1. an extra Nb atom in amorphous W2C, relaxed from the largest voids, mean over sites: r²SCAN (remark: not checked against measurements; a learned potential made the glass; an estimate, as the glass settled further at some sites) solution energy with respect to elemental bulk Nb 0.14 eV
2. Ti2AlC (space group P63/mmc), Be on C's site: optB86b-vdW on r²SCAN geometries (remark: not checked against measurements) solution energy of Be relative to bulk Be and diamond 4.31 eV
3. LaAlO3 in non-crystalline form, one Ne atom, lowest-energy solute site in one amorphous cell, centred 2.56 Å from the nearest atom of the solute-free host, minimum solute–host separation r(Ne–O) = 2.64 Å: rev-vdW-DF2 on r²SCAN+rVV10 geometries (remark: not checked against measurements; a learned potential made the glass) incorporation energy relative to the isolated gas species (negative if bound) 0.45 eV
4. an extra In atom in amorphous TiSi, relaxed from the largest voids, mean over sites: PBEsol on r²SCAN geometries (remark: not checked against measurements; a learned potential made the glass) solution energy with respect to elemental bulk In 1.46 eV
5. molybdenum hemicarbide (space group Pbcn), Nb incorporated on the Mo sublattice (Nb_Mo), element-rich limits at μ_i = μ_i(pure element) or where a vacancy formation energy reaches zero, other compounds neglected: PBEsol on r²SCAN geometries (remark: not checked against measurements) solution energy of Nb under Mo-rich conditions, relative to bulk Nb -0.67 eV, solution energy of Nb under C-rich conditions, relative to bulk Nb -0.98 eV
6. Ti5Si3 (space group P63/mcm), V on Si's site, rich limits set by the pure elements or spontaneous vacancies, ignoring other compounds: r²SCAN (remark: not checked against measurements) solution energy of V under Ti-rich conditions, relative to bulk V 0.90 eV, solution energy of V under Si-rich conditions, relative to bulk V 3.08 eV
7. dipalladium silicide (space group P-62m), Be incorporated on the Pd sublattice (Be_Pd), lowest-energy inequivalent site: optB86b-vdW on r²SCAN geometries (remark: not checked against measurements) defect formation energy of dissolved Be, chemical potentials fixed by bulk Be and bulk Pd 1.11 eV
8. Ni2Al3 (space group P-3m1), P trapped at a vacancy of Ni, P next to 8 Al and 3 Ni, including the vacancy's formation, P taken from P2 gas, removed Ni referred to the pure element: RPBE on rescaled r²SCAN geometries (remark: not checked against measurements) energy of solution ΔE_sol (ZPE not included) 1.31 eV, solution energy E_sol with r²SCAN ZPE 1.32 eV
9. columbium carbide (space group Fm-3m), Pd incorporated on the C sublattice (Pd_C): r²SCAN (remark: not checked against measurements) solution energy of Pd relative to bulk Pd and diamond 3.08 eV
10. MoN (space group Pnma), interstitial Br, most stable site, Br taken from Br2 gas: r²SCAN+rVV10 on rescaled r²SCAN geometries (remark: not checked against measurements; the defect's cell may have distorted, which slightly raises its energy; the small cell strains the interstitial, raising its energy) energy of solution ΔE_sol (ZPE not included) 7.88 eV, solution energy E_sol with r²SCAN ZPE 7.92 eV
11. zirconium(III) nitride (space group Fm-3m), K incorporated on the Zr sublattice (K_Zr), element-rich limits at μ_i = μ_i(pure element) or where a vacancy formation energy reaches zero, other compounds neglected: optB86b-vdW on r²SCAN geometries (remark: not checked against measurements) solution energy of K under Zr-rich conditions, relative to bulk K 4.03 eV, solution energy of K under N-rich conditions, relative to bulk K 1.21 eV
12. antimony interstitial in amorphous hydrogenated silicon, 10 at.% hydrogen, defect charge -1, E_F at mid-gap, mean over cells (lowest-energy site in each): HSE06 on r²SCAN geometries (remark: not checked against measurements; a learned potential made the glass; the glass settled further in some cells) solution energy relative to a free Sb atom -2.46 eV
13. titanium monosilicide (space group Pnma), Ru incorporated on the Ti sublattice (Ru_Ti), element-rich limits at μ_i = μ_i(pure element) or where a vacancy formation energy reaches zero, other compounds neglected: PBEsol on r²SCAN geometries (remark: not checked against measurements) solution energy of Ru under Ti-rich conditions, relative to bulk Ru 1.53 eV, solution energy of Ru under Si-rich conditions, relative to bulk Ru -0.18 eV
14. ruthenium monosilicide (space group Pm-3m), Ta incorporated on the Ru sublattice (Ta_Ru), element-rich limits at μ_i = μ_i(pure element) or where a vacancy formation energy reaches zero, other compounds neglected: r²SCAN (remark: not checked against measurements) solution energy of Ta under Ru-rich conditions, relative to bulk Ta 0.94 eV, solution energy of Ta under Si-rich conditions, relative to bulk Ta 0.67 eV
15. interstitially incorporated Ge in amorphous W2C, relaxation started from the biggest holes in the network, averaged over sites: PBEsol on r²SCAN geometries (remark: not checked against measurements; a learned potential made the glass; an estimate, as the glass settled further at some sites) solution energy with respect to elemental bulk Ge 0.79 eV
16. titanium diboride (space group P6/mmm), N at a vacancy trap on the Ti sublattice, N coordination: 2 B, incl. E_f(V_Ti) vs. elemental Ti, N source: N2 gas: r²SCAN (remark: not checked against measurements) energy of solution ΔE_sol (ZPE not included) 7.99 eV, E_sol (with ZPE) 8.00 eV
17. interstitially incorporated Mo in amorphous Y2O3, defect charge +3, E_F at mid-gap, mean over cells (lowest-energy site in each): HSE06 on r²SCAN geometries (remark: not checked against measurements; a learned potential made the glass; the glass settled further in some cells) solution energy relative to a free Mo atom -5.24 eV
18. titanium trialuminide (space group I4/mmm), Br at a vacancy trap on the Ti sublattice, 3 Ti and 9 Al around Br, one Al hop giving V_Al + Al_Ti, vacancy E_f included, Br uptake from HBr with H2 evolution, removed Ti relative to its elemental phase: PBEsol on rescaled r²SCAN geometries (remark: not checked against measurements) energy of solution ΔE_sol (ZPE not included) 3.65 eV, solution energy E_sol with r²SCAN ZPE 3.65 eV
19. gold dialuminide (space group Fm-3m), Si incorporated on the Au sublattice (Si_Au), element-rich limits at μ_i = μ_i(pure element) or where a vacancy formation energy reaches zero, other compounds neglected: optB86b-vdW on r²SCAN geometries (remark: not checked against measurements) solution energy of Si under Au-rich conditions, relative to bulk Si 1.48 eV, solution energy of Si under Al-rich conditions, relative to bulk Si 0.16 eV
20. tantalum(III) nitride (space group P-62m), Rh incorporated on the Ta sublattice (Rh_Ta), most stable of the symmetry-inequivalent sites, chemical-potential limits from the pure elements or the onset of spontaneous vacancies, other compounds neglected: RPBE on r²SCAN geometries (remark: not checked against measurements; may not be converged with the cell's size) solution energy of Rh under Ta-rich conditions, relative to bulk Rh 3.11 eV, solution energy of Rh under N-rich conditions, relative to bulk Rh 1.15 eV
21. tungsten hemicarbide (space group P-31m), Ca incorporated on the W sublattice (Ca_W), element-rich limits at μ_i = μ_i(pure element) or where a vacancy formation energy reaches zero, other compounds neglected: PBEsol on r²SCAN geometries (remark: not checked against measurements) solution energy of Ca under W-rich conditions, relative to bulk Ca 1.18 eV, solution energy of Ca under C-rich conditions, relative to bulk Ca 1.07 eV
22. Al1 Sc1 (space group Pm-3m), Ar at a vacancy trap on the Sc sublattice, Ar adjacent to 8 Al and 6 Sc, E_f(vacancy) included, reference states: Ar gas for the solute, pure Sc for the removed atom: r²SCAN (remark: not checked against measurements) energy of solution ΔE_sol (ZPE not included) 5.02 eV, E_sol (with ZPE) 5.05 eV
23. Ta (space group P42/mnm), interstitial Rh: PBEsol on r²SCAN geometries (remark: not checked against measurements) Rh defect formation energy (reference: elemental bulk Rh) 1.78 eV
24. rhodium aluminide (space group Pm-3m), Ir incorporated on the Rh sublattice (Ir_Rh): optB86b-vdW on r²SCAN geometries (remark: not checked against measurements) defect formation energy of dissolved Ir, chemical potentials fixed by bulk Ir and bulk Rh 0.27 eV
25. zirconium(IV) carbide (space group Fm-3m), interstitial Pd atom (Pd_i): optB86b-vdW on r²SCAN geometries (remark: not checked against measurements; it pushes an atom of C off its site) Pd defect formation energy (reference: elemental bulk Pd) 5.91 eV
26. interstitially incorporated Zn in amorphous Zn2SiO4, defect charge +2, E_F at mid-gap, mean over cells (lowest-energy site in each): DD-PBE0 on r²SCAN geometries (remark: not checked against measurements; a learned potential made the glass) solution energy relative to a free Zn atom -3.09 eV
27. rhenium (space group P63/mmc), N–vacancy complex, nitrogen uptake from gaseous N2 at a site bordered by 5 Re, counting the cost of creating the vacancy: RPBE on rescaled r²SCAN geometries (remark: not checked against measurements) energy of solution ΔE_sol (ZPE not included) 2.79 eV, solution energy E_sol with r²SCAN ZPE 2.82 eV
28. HfN (space group Fm-3m), K on Hf's site: r²SCAN (remark: not checked against measurements) defect formation energy of dissolved K, chemical potentials fixed by bulk K and bulk Hf 3.66 eV
29. ditantalum carbide (space group P-3m1), Zr incorporated on the Ta sublattice (Zr_Ta): PBEsol on r²SCAN geometries (remark: not checked against measurements) defect formation energy of dissolved Zr, chemical potentials fixed by bulk Zr and bulk Ta 0.26 eV
30. dinickel silicide (space group Pnma), Mo incorporated on the Ni sublattice (Mo_Ni), most stable of the symmetry-inequivalent sites, chemical-potential limits from the pure elements or the onset of spontaneous vacancies, other compounds neglected: PBEsol on r²SCAN geometries (remark: not checked against measurements) solution energy of Mo under Ni-rich conditions, relative to bulk Mo 1.10 eV, solution energy of Mo under Si-rich conditions, relative to bulk Mo 0.16 eV
31. Si-rich hydrogenated amorphous silicon nitride (a-SiN:H, 13 at.% H, Si52N56H16 supercell), one NH3 molecule, lowest-energy solute site in one amorphous cell, centred 2.31 Å from the nearest atom of the solute-free host, minimum solute–host separation r(N–Si) = 1.99 Å: r²SCAN on r²SCAN+rVV10 geometries (remark: not checked against measurements; the glass is a bond-switching model; for the intact gas, which may also react with the glass) incorporation energy relative to the isolated gas species (negative if bound) -0.67 eV